First-principles data

According to AMSET without the carriers' screening of phonons (r2SCAN's bands fitted to HSE06's, with spin-orbit coupling), MgSb2 (space group I4122) (temperature: 600, bands: hse06, carriers: electrons, doping: 19) has an n-type Seebeck coefficient S (10¹⁹ cm⁻³, 600 K, AMSET) of -374 μV K⁻¹, an n-type PF_max at 600 K calculated with AMSET of 49.7 μW/(cm K²), a peak n-type thermoelectric power factor S²σ at 600 K along the most favorable axis, from AMSET of 60.2 μW/(cm K²), a thermoelectric power factor (PF) anisotropy ratio, best/worst axis, with electron doping optimised for the best axis (AMSET, T = 600 K) of 2.1 and a ZT at optimal n-type doping (T = 600 K, assumed κL) of 1.47.
According to AMSET without the carriers' screening of phonons (r2SCAN's bands fitted to HSE06's, with spin-orbit coupling), BiCdI2 (space group P-3m1) (temperature: 600, bands: hse06, carriers: electrons, doping: 19) has an n-type Seebeck coefficient S (10¹⁹ cm⁻³, 600 K, AMSET) of -160 μV K⁻¹, an n-type PF_max at 600 K calculated with AMSET of 9.8 μW/(cm K²), a peak n-type thermoelectric power factor S²σ at 600 K along the most favorable axis, from AMSET of 14.5 μW/(cm K²), a thermoelectric power factor (PF) anisotropy ratio, best/worst axis, with electron doping optimised for the best axis (AMSET, T = 600 K) of 23.5 and a ZT at optimal n-type doping (T = 600 K, assumed κL) of 0.40.
At the AMSET without the carriers' screening of phonons (r2SCAN's bands fitted to HSE06's, with spin-orbit coupling) level, Ga2In2Te9Tl2 (space group P-4) (temperature: 600, bands: hse06, carriers: electrons, doping: 19) shows an n-type Seebeck coefficient S (10¹⁹ cm⁻³, 600 K, AMSET) of -295 μV K⁻¹, an n-type PF_max at 600 K calculated with AMSET of 11.1 μW/(cm K²), a peak n-type thermoelectric power factor S²σ at 600 K along the most favorable axis, from AMSET of 11.5 μW/(cm K²), a thermoelectric power factor (PF) anisotropy ratio, best/worst axis, with electron doping optimised for the best axis (AMSET, T = 600 K) of 1.1 and a ZT at optimal n-type doping (T = 600 K, assumed κL) of 0.47.
At the AMSET without the carriers' screening of phonons (r2SCAN's bands fitted to HSE06's, with spin-orbit coupling) level, ordered Mg0.5Hg0.5As4 (space group P21) (temperature: 600, bands: hse06, carriers: electrons, doping: 19) shows an n-type Seebeck coefficient S (10¹⁹ cm⁻³, 600 K, AMSET) of -274 μV K⁻¹, an n-type PF_max at 600 K calculated with AMSET of 14.9 μW/(cm K²), a peak n-type thermoelectric power factor S²σ at 600 K along the most favorable axis, from AMSET of 22.4 μW/(cm K²), a thermoelectric power factor (PF) anisotropy ratio, best/worst axis, with electron doping optimised for the best axis (AMSET, T = 600 K) of 2.9 and a ZT at optimal n-type doping (T = 600 K, assumed κL) of 0.60.
According to AMSET without the carriers' screening of phonons (r2SCAN's bands fitted to HSE06's, with spin-orbit coupling), AgAlHg2Te4 (space group I-42m) (temperature: 600, bands: hse06, carriers: electrons, doping: 19) has an n-type Seebeck coefficient S (10¹⁹ cm⁻³, 600 K, AMSET) of -107 μV K⁻¹, an n-type PF_max at 600 K calculated with AMSET of 3.6 μW/(cm K²), a peak n-type thermoelectric power factor S²σ at 600 K along the most favorable axis, from AMSET of 3.8 μW/(cm K²), a thermoelectric power factor (PF) anisotropy ratio, best/worst axis, with electron doping optimised for the best axis (AMSET, T = 600 K) of 1.2 and a ZT at optimal n-type doping (T = 600 K, assumed κL) of 0.18.
According to AMSET, without screening, in r2SCAN with spin-orbit coupling, Ga2SbP (space group I-42d) (temperature: 600, carriers: electrons, doping: 19) has an n-type Seebeck coefficient S (10¹⁹ cm⁻³, 600 K, AMSET) of -388 μV K⁻¹.
According to AMSET without the carriers' screening of phonons (r2SCAN's bands fitted to HSE06's, with spin-orbit coupling), Ag2GeMgTe4 (space group I-42m) (temperature: 600, bands: hse06, carriers: electrons, doping: 19) has an n-type Seebeck coefficient S (10¹⁹ cm⁻³, 600 K, AMSET) of -213 μV K⁻¹.
At the AMSET without the carriers' screening of phonons (r2SCAN's bands fitted to HSE06's, with spin-orbit coupling) level, AsRuSb (space group P21/c) (temperature: 600, bands: hse06, carriers: electrons, doping: 19) shows an n-type Seebeck coefficient S (10¹⁹ cm⁻³, 600 K, AMSET) of -400 μV K⁻¹, an n-type PF_max at 600 K calculated with AMSET of 33.1 μW/(cm K²), a peak n-type thermoelectric power factor S²σ at 600 K along the most favorable axis, from AMSET of 49.7 μW/(cm K²), a thermoelectric power factor (PF) anisotropy ratio, best/worst axis, with electron doping optimised for the best axis (AMSET, T = 600 K) of 3.9 and a ZT at optimal n-type doping (T = 600 K, assumed κL) of 1.08.
According to AMSET without the carriers' screening of phonons (r2SCAN's bands fitted to HSE06's, with spin-orbit coupling), AsGeTe (space group Pnna) (temperature: 600, bands: hse06, carriers: electrons, doping: 19) has an n-type Seebeck coefficient S (10¹⁹ cm⁻³, 600 K, AMSET) of -286 μV K⁻¹, an n-type PF_max at 600 K calculated with AMSET of 10.0 μW/(cm K²), a peak n-type thermoelectric power factor S²σ at 600 K along the most favorable axis, from AMSET of 14.8 μW/(cm K²), a thermoelectric power factor (PF) anisotropy ratio, best/worst axis, with electron doping optimised for the best axis (AMSET, T = 600 K) of 4.1 and a ZT at optimal n-type doping (T = 600 K, assumed κL) of 0.48.
At the AMSET without the carriers' screening of phonons (r2SCAN's bands fitted to HSE06's, with spin-orbit coupling) level, InSe3TeTl3 (space group Cm) (temperature: 600, bands: hse06, carriers: electrons, doping: 19) shows an n-type Seebeck coefficient S (10¹⁹ cm⁻³, 600 K, AMSET) of -277 μV K⁻¹, an n-type PF_max at 600 K calculated with AMSET of 8.1 μW/(cm K²), a peak n-type thermoelectric power factor S²σ at 600 K along the most favorable axis, from AMSET of 9.1 μW/(cm K²), a thermoelectric power factor (PF) anisotropy ratio, best/worst axis, with electron doping optimised for the best axis (AMSET, T = 600 K) of 1.3 and a ZT at optimal n-type doping (T = 600 K, assumed κL) of 0.32.
According to AMSET without the carriers' screening of phonons (r2SCAN's bands fitted to HSE06's, with spin-orbit coupling), OSb2Se2 (space group C2/m) has an n-type Seebeck coefficient S (10¹⁹ cm⁻³, 600 K, AMSET) of -430 μV K⁻¹, an intrinsic electron–polar-phonon scattering rate at 600 K of 285.0 per ps and a fraction of electron scattering due to polar phonons in the pure crystal at 600 K of 85 %.
At the AMSET without the carriers' screening of phonons (r2SCAN's bands fitted to HSE06's, with spin-orbit coupling) level, S3TaTl (space group Pnma) (temperature: 600, bands: hse06, carriers: electrons, doping: 19) shows an n-type Seebeck coefficient S (10¹⁹ cm⁻³, 600 K, AMSET) of -464 μV K⁻¹, an n-type PF_max at 600 K calculated with AMSET of 6.2 μW/(cm K²), a peak n-type thermoelectric power factor S²σ at 600 K along the most favorable axis, from AMSET of 18.2 μW/(cm K²), a thermoelectric power factor (PF) anisotropy ratio, best/worst axis, with electron doping optimised for the best axis (AMSET, T = 600 K) of 906.4 and a ZT at optimal n-type doping (T = 600 K, assumed κL) of 0.29.
At the AMSET without the carriers' screening of phonons (r2SCAN's bands fitted to HSE06's, with spin-orbit coupling) level, As4Hg (space group P212121) (temperature: 600, bands: hse06, carriers: electrons, doping: 19) shows an n-type Seebeck coefficient S (10¹⁹ cm⁻³, 600 K, AMSET) of -333 μV K⁻¹, an n-type PF_max at 600 K calculated with AMSET of 17.1 μW/(cm K²), a peak n-type thermoelectric power factor S²σ at 600 K along the most favorable axis, from AMSET of 19.5 μW/(cm K²), a thermoelectric power factor (PF) anisotropy ratio, best/worst axis, with electron doping optimised for the best axis (AMSET, T = 600 K) of 1.6 and a ZT at optimal n-type doping (T = 600 K, assumed κL) of 0.67.
At the AMSET without the carriers' screening of phonons (r2SCAN's bands fitted to HSE06's, with spin-orbit coupling) level, InSe4Tl3 (space group I-42m) (temperature: 600, bands: hse06, carriers: electrons, doping: 19) shows an n-type Seebeck coefficient S (10¹⁹ cm⁻³, 600 K, AMSET) of -371 μV K⁻¹, an n-type PF_max at 600 K calculated with AMSET of 10.4 μW/(cm K²), a peak n-type thermoelectric power factor S²σ at 600 K along the most favorable axis, from AMSET of 12.0 μW/(cm K²), a thermoelectric power factor (PF) anisotropy ratio, best/worst axis, with electron doping optimised for the best axis (AMSET, T = 600 K) of 1.3 and a ZT at optimal n-type doping (T = 600 K, assumed κL) of 0.46.
According to AMSET without the carriers' screening of phonons (r2SCAN's bands fitted to HSE06's, with spin-orbit coupling), Sn3Te5Zn2 (space group R3m) (temperature: 600, bands: hse06, carriers: electrons, doping: 19) has an n-type Seebeck coefficient S (10¹⁹ cm⁻³, 600 K, AMSET) of -334 μV K⁻¹, an n-type PF_max at 600 K calculated with AMSET of 20.9 μW/(cm K²), a peak n-type thermoelectric power factor S²σ at 600 K along the most favorable axis, from AMSET of 24.2 μW/(cm K²), a thermoelectric power factor (PF) anisotropy ratio, best/worst axis, with electron doping optimised for the best axis (AMSET, T = 600 K) of 1.7 and a ZT at optimal n-type doping (T = 600 K, assumed κL) of 0.82.
According to AMSET without the carriers' screening of phonons (r2SCAN's bands fitted to HSE06's, with spin-orbit coupling), PbSnSe2 (space group P21/c) (temperature: 600, bands: hse06, carriers: electrons, doping: 19) has an n-type Seebeck coefficient S (10¹⁹ cm⁻³, 600 K, AMSET) of -336 μV K⁻¹, an n-type PF_max at 600 K calculated with AMSET of 14.4 μW/(cm K²), a peak n-type thermoelectric power factor S²σ at 600 K along the most favorable axis, from AMSET of 38.1 μW/(cm K²), a thermoelectric power factor (PF) anisotropy ratio, best/worst axis, with electron doping optimised for the best axis (AMSET, T = 600 K) of 14.0 and a ZT at optimal n-type doping (T = 600 K, assumed κL) of 0.59.